Sr2IrInO6 (C2/m), neutral Sr vacancy, 30-atom cell, from the pure elements; mBEEF (remark: doubtful: it includes the strain energy of another functional's geometry); formation enthalpy: 6.9 eV
Mg2SeTe (R-3m), neutral Mg interstitial, 52-atom cell; B1WC (remark: doubtful: a hybrid seldom loses a moment, so this one has probably kept a false state from its start); M_tot per cell: 0.000 μ_B; largest on-site spin moment: 0.000 μ_B
Ti3TaIn2(110) surface (P4/mmm), 4.6 Å slab; r2SCAN+SOC; γ_surf: 1.7 J m⁻²
MoSi2-type Au2Al, tin atom occupying an aluminum lattice site (SnAl), 1 in every 16 substituted; r²SCAN; substitution energy E_sub: 1.4 eV
YRu2Zn2C (P4/mmm), chlorine atom occupying a carbon lattice site (ClC), 1 in every 4 substituted; r2SCAN+SOC; density of states N(E) averaged over approximately EF ± 0.4 eV: 0.413 states/eV per atom
CdZn3S2Te2 (P-4m2); HSE; theoretical maximum bandgap in the neighbourhood of the Fermi energy: 1.802 eV; theoretical gap between the highest occupied and lowest unoccupied levels: 1.802 eV
MgLa3Pt2AuIn2 (Amm2); EV93; theoretical bandgap: 0.0 eV
MnCoGe(10-10) surface (P-62m), 5.3 Å slab; HSE; WF: 4.3 eV
InGaAs2 (R-3m), Si substituting for Ga, 1 in 7; HSE; density of states N(E) averaged over approximately EF ± 0.4 eV: 0.399 states/eV per atom
AlIn4GaP4As2 (Cm); HSE; mass density: 4.646 g/cc; avg. NN distance rNN: 2.468 Å; lattice constant a: 21.42 Å; lattice parameter b: 4.117 Å; c: 7.131 Å; lattice parameter β (conventional cell): 109.4 °
BaPtPdAl2 (Cmme); HSE; theoretical bandgap: 0.0 eV
Sr2Ca2Mg (I4/mmm), (100) surface, 4.2 Å film; r²SCAN (remark: doubtful: it includes the strain energy of another functional's geometry); γ_surf: 0.5 J m⁻²
RhAuCu2(110) surface (P4/mmm), 5.8 Å slab; r²SCAN; avg. NN distance rNN: 2.579 Å; film thickness (nucleus to nucleus): 4.155 Å; min. internuclear distance: 2.545 Å
1T-TiSe2, silicon atom occupying a titanium lattice site (SiTi), 1 in every 9 substituted; DFT-LDA (remark: doubtful: it includes the strain energy of another functional's geometry); substitution energy E_sub: 2.9 eV
TiRuIrSn (Imm2); SG4; density of states N(E) averaged over approximately EF ± 0.4 eV: 0.368 states/eV per atom
Al5As3Sb2(010) surface (Cm), 8.3 Å slab; HSEsol; theoretical smallest valence-to-conduction band gap at the same k-point: 1.788 eV
CaSiN2(110) surface (I-42d), 5.5 Å slab; r2SCAN+D3(BJ)-ATM; IP: 4.4 eV
Ni4Si (I4/m); HSEsol; density of states N(E) averaged over approximately EF ± 0.2 eV: 0.518 states/eV per atom
Y3MnAl3Si2(10-10) surface (P-62m), 5.9 Å slab; r²SCAN (remark: not the ground state); density of states N(E) averaged over approximately EF ± 0.2 eV: 0.447 states/eV per atom; spin polarisation of the electronic states near the Fermi level: -40.00 %; largest on-site spin moment: 3.242 μ_B
BaSrMg2Co2Ga4 (P4/mmm); HSE; theoretical bandgap: 0.0 eV
Sc2Rh4TlAl (P4/mmm); HSE; volume: 16 A^3/atom
CdZnTe2 (R3m), copper atom occupying a zinc lattice site (CuZn), 1 in every 7 substituted; DFT-LDA (remark: doubtful: it includes the strain energy of another functional's geometry); substitution energy E_sub: 1.1 eV
chalcopyrite CdGeP2, selenium atom occupying a germanium lattice site (SeGe), 1 in every 8 substituted; DD-RSH-CAM; theoretical maximum bandgap in the neighbourhood of the Fermi energy: 0.922 eV; theoretical gap between the highest occupied and lowest unoccupied levels: 0.922 eV; vs observed: undoped CdGeP2 (chalcopyrite, I-42d): band gap = 1.8 eV (298 K)
stannite Cu2HgGeS4(100) surface (I-42m), 5.5 Å slab; HSE; electron affinity: 4.6 eV